1. C8H6P2O2Te4 (space group P-1, #2), P = 1.5 GPa: r2SCAN+D3(BJ)+SOC density of states within about 0.4 eV of the Fermi level 0.099 states/eV per atom